Calculated properties

Al₂Ca (P6/mmm)
functional: r2SCAN
spectral width of the hyperbolic region: 0.26 eV
CIELAB chroma C*ab: 4
L* value: 81
a* (+ red, − green): 0.00
b* (yellowness/blueness): 4
lowest plasma energy Ep over electric-field directions: 5.04 eV

WC-type TaAs
functional: r2SCAN
spectral width of the hyperbolic region: 0.00 eV
CIELAB chroma C*ab: 4
L* value: 75
a* (+ red, − green): 0.00
b* (yellowness/blueness): 4
lowest plasma energy Ep over electric-field directions: 1.68 eV

AsSe₂ (P3̄m1)
functional: r2SCAN
spectral width of the hyperbolic region: 0.00 eV
CIELAB chroma C*ab: 14
L* value: 67
a* (+ red, − green): 1
b* (yellowness/blueness): -14
lowest plasma energy Ep over electric-field directions: 3.86 eV

Sc₆Sb₂TeI₆ (P3̄m1)
functional: r2SCAN
spectral width of the hyperbolic region: 0.68 eV
CIELAB chroma C*ab: 14
L* value: 45
a* (+ red, − green): 7
b* (yellowness/blueness): -12
lowest plasma energy Ep over electric-field directions: 0.03 eV

Sb₂As₄Te₃ (P3̄m1)
functional: r2SCAN+D4
spectral width of the hyperbolic region: 0.00 eV
CIELAB chroma C*ab: 1
L* value: 94
a* (+ red, − green): 0.00
b* (yellowness/blueness): -1
α_sol (flat surface): 18 %

Cr2C (Pnnm)
functional: r2SCAN
spectral width of the hyperbolic region: 0.00 eV
CIELAB chroma C*ab: 6
L* value: 78
a* (+ red, − green): 4
b* (yellowness/blueness): 5
α_sol (flat surface): 43 %

Hf₁₂Mg₃YC₄N₁₂ (Fmm2)
functional: r2SCAN
spectral width of the hyperbolic region: 0.00 eV
CIELAB chroma C*ab: 21
L* value: 43
a* (+ red, − green): 18
b* (yellowness/blueness): -11
lowest plasma energy Ep over electric-field directions: 4.18 eV

La3SnO2 (I4/mmm)
functional: r2SCAN+rVV10
spectral width of the hyperbolic region: 0.00 eV
CIELAB chroma C*ab: 8
L* value: 70
a* (+ red, − green): 0.00
b* (yellowness/blueness): -8
lowest plasma energy Ep over electric-field directions: 2.08 eV

MgGe (P4/mmm)
functional: r2SCAN
spectral width of the hyperbolic region: 0.55 eV
CIELAB chroma C*ab: 18
L* value: 90
a* (+ red, − green): -12
b* (yellowness/blueness): 14
lowest plasma energy Ep over electric-field directions: 7.89 eV

TaSe3 (Pnma)
functional: r2SCAN
spectral width of the hyperbolic region: 0.75 eV
CIELAB chroma C*ab: 8
L* value: 65
a* (+ red, − green): 6
b* (yellowness/blueness): 5
Ep,mid/Ep,max of the three principal plasma energies: 0.42

Bi₅NiSrNa₃ (P2₁/m)
functional: r2SCAN
spectral width of the hyperbolic region: 1.36 eV
CIELAB chroma C*ab: 9
L* value: 84
a* (+ red, − green): -1
b* (yellowness/blueness): 8
lowest plasma energy Ep over electric-field directions: 1.02 eV

Ga₄ZnMg₂ (I4/mmm)
functional: r2SCAN
spectral width of the hyperbolic region: 0.00 eV
CIELAB chroma C*ab: 3
L* value: 86
a* (+ red, − green): -2
b* (yellowness/blueness): -2
lowest plasma energy Ep over electric-field directions: 5.17 eV

Sc₃SiN₂ (P6₃/mmc)
functional: r2SCAN
spectral width of the hyperbolic region: 0.00 eV
CIELAB chroma C*ab: 4
L* value: 74
a* (+ red, − green): 0.00
b* (yellowness/blueness): 4
lowest plasma energy Ep over electric-field directions: 1.61 eV

Ba10Ge7O3 (P-6m2)
functional: r2SCAN
spectral width of the hyperbolic region: 0.00 eV
CIELAB chroma C*ab: 4
L* value: 64
a* (+ red, − green): -3
b* (yellowness/blueness): -3
lowest plasma energy Ep over electric-field directions: 0.51 eV

TaS₃ (Pnma)
functional: r2SCAN
spectral width of the hyperbolic region: 1.41 eV
CIELAB chroma C*ab: 12
L* value: 70
a* (+ red, − green): 0.00
b* (yellowness/blueness): 12
lowest plasma energy Ep over electric-field directions: 1.26 eV

Lu₃GeS₂ (C2/c)
functional: r2SCAN
spectral width of the hyperbolic region: 0.00 eV
CIELAB chroma C*ab: 3
L* value: 62
a* (+ red, − green): 1
b* (yellowness/blueness): -2
lowest plasma energy Ep over electric-field directions: 4.24 eV

PdMgSrNa₇ (P4mm)
functional: r2SCAN
spectral width of the hyperbolic region: 0.00 eV
CIELAB chroma C*ab: 7
L* value: 93
a* (+ red, − green): -2
b* (yellowness/blueness): 6
lowest plasma energy Ep over electric-field directions: 4.50 eV

ScLuTe₂ (R3̄m)
functional: r2SCAN
spectral width of the hyperbolic region: 0.00 eV
CIELAB chroma C*ab: 31
L* value: 57
a* (+ red, − green): 25
b* (yellowness/blueness): 17
lowest plasma energy Ep over electric-field directions: 4.95 eV

Ga₁₂CuY₄ (Im3̄m)
functional: r2SCAN
spectral width of the hyperbolic region: 0.00 eV
CIELAB chroma C*ab: 1
L* value: 87
a* (+ red, − green): 0.00
b* (yellowness/blueness): 1
lowest plasma energy Ep over electric-field directions: 4.29 eV

HgPd₅S (P4/mmm)
functional: r2SCAN
spectral width of the hyperbolic region: 0.00 eV
CIELAB chroma C*ab: 2
L* value: 81
a* (+ red, − green): 0.00
b* (yellowness/blueness): 2
lowest plasma energy Ep over electric-field directions: 2.98 eV

Bi₃Li₄ (Pmmm)
functional: r2SCAN
spectral width of the hyperbolic region: 0.99 eV
CIELAB chroma C*ab: 5
L* value: 80
a* (+ red, − green): 5
b* (yellowness/blueness): -3
lowest plasma energy Ep over electric-field directions: 3.24 eV

SrLa3Te4 (Pm-3m)
functional: r2SCAN+rVV10
spectral width of the hyperbolic region: 0.00 eV
CIELAB chroma C*ab: 23
L* value: 40
a* (+ red, − green): 21
b* (yellowness/blueness): -10
lowest plasma energy Ep over electric-field directions: 4.31 eV

InHgAu (R3̄m)
functional: r2SCAN
spectral width of the hyperbolic region: 0.00 eV
CIELAB chroma C*ab: 1
L* value: 92
a* (+ red, − green): -1
b* (yellowness/blueness): -1
lowest plasma energy Ep over electric-field directions: 7.10 eV

TiW6Re3 (P4/mmm)
functional: r2SCAN
spectral width of the hyperbolic region: 0.00 eV
CIELAB chroma C*ab: 2
L* value: 76
a* (+ red, − green): 2
b* (yellowness/blueness): -1
lowest plasma energy Ep over electric-field directions: 2.98 eV